Simulation summary

the reaction Al(CH3CH(CH2)CH3)(Cp)* → Al(CH3CH(CH2)CH3)* + (Cp)* on Al-terminated RuAl(100) by rev-vdW-DF2 (remark: this method puts whole depositions too far uphill) => energy of reaction with all species adsorbed separately 0.39 eV